- HfSTe in P2/m, sheet, 4 layers: r²SCAN+D3(BJ) cleavage energy E<sub>cl</sub> 0.36 J m-2
- monoclinic Ca<sub>3</sub>Hf<sub>4</sub>O<sub>12</sub>Sr in Pm, No. 6, In dopant on a Ca site (In<sub>Ca</sub>) (site 2 of 3), 1/6 substitution: r²SCAN ΔE<sub>sub</sub> 5.35 eV
- tetragonal Hg<sub>7</sub>STe<sub>6</sub> in I-4m2, No. 119, Sb dopant on a Hg site (Sb<sub>Hg</sub>) (site 4 of 4), 1/14 substitution: GGA-PBEsol calculated energy gap between occupied and unoccupied states 0.000 eV
- tetragonal S<sub>3</sub>TeZn<sub>4</sub> in P-4m2, No. 115, Hg dopant on a Zn site (Hg<sub>Zn</sub>) (next to 4 S), 1/16 substitution: HSE calculated maximum bandgap in the neighbourhood of the Fermi energy 1.923 eV, calculated energy gap between occupied and unoccupied states 1.923 eV
- Cu<sub>3</sub>Pd, (100) slab, ca. 7 Å thick, outermost copper exchanged for lithium: GGA-PBEsol average nearest-neighbor distance ⟨d<sub>NN</sub>⟩ 2.499 Å, thickness excluding van der Waals radii 5.734 Å, distance from a substituent to the closest unsubstituted atom of the slab 2.469 Å
- 1T-S<sub>2</sub>Ti, Si dopant on a Ti site (Si<sub>Ti</sub>), 1/9 substitution: optB88-vdW (remark: doubtful: it includes the strain energy of another functional's geometry) ΔE<sub>sub</sub> 3.10 eV
- orthorhombic MoNi<sub>2</sub>Si<sub>3</sub> in Pmc2<sub>1</sub>, No. 26, vanadium dopant on a Mo site, 1/4 substitution: r²SCAN ΔE<sub>sub</sub> 0.14 eV
- tetragonal AlBaGeZn<sub>2</sub> in I4mm, No. 107, (100) face, 6.7 Å thick film: GGA-PBEsol vacuum work function 3.55 eV
- Chevrel-phase Mo<sub>3</sub>Te<sub>4</sub>, P dopant on a Te site (P<sub>Te</sub>) (3-fold site), 1/16 substitution: TM calculated energy gap between occupied and unoccupied states 0.000 eV
- monoclinic Ba<sub>3</sub>IrO<sub>6</sub> in C2/m, No. 12: GGA-PBEsol (remark: not the ground state; without LO-TO splitting) highest-frequency Γ mode without LO–TO splitting 709 cm⁻¹
- monoclinic Mn<sub>2</sub>O<sub>8</sub>SnSr<sub>2</sub> in C2/m, No. 12, (110) face, 10.4 Å thick film: HSE max. atomic spin moment m<sub>s</sub> 2.738 Bohr magnetons
- monoclinic CaI<sub>4</sub>Sr in P2/m, No. 10, nanosheet, 2 ML: HISS+SOC E<sub>vac</sub> − E<sub>VBM</sub> 7.45 eV
- tetragonal AsAuSr in I4<sub>1</sub>md, No. 109, (100) face, 8.8 Å thick film: PBEsol+D3(BJ) DOS near E<sub>F</sub> (about ±0.2 eV) 0.340 states/eV per atom
- Y5PdAl4 in P4/mmm, (110) surface, 7.5 Å film: vdW-DF2 (remark: doubtful: it includes the strain energy of another functional's geometry) surface energy σ 0.98 J m-2
- Fe<sub>2</sub>Ni<sub>5</sub>Pt<sub>2</sub>, (100) slab, ca. 12 Å thick, in the ordered crystal's own setting, outermost Ni sites occupied by Pd: GGA-PBEsol average nearest-neighbor distance ⟨d<sub>NN</sub>⟩ 2.479 Å, thickness excluding van der Waals radii 10.52 Å, distance from a substituent to the closest unsubstituted atom of the slab 2.478 Å
- YFe4Sn6, (001) film, about 9 Å thick (on the ordered crystal's own axes), with Pb for the outermost Sn: AM05 DOS near E<sub>F</sub> (about ±0.2 eV) 0.831 states/eV per atom, near-E<sub>F</sub> spin polarization -31.83 %, max. atomic spin moment m<sub>s</sub> 1.958 Bohr magnetons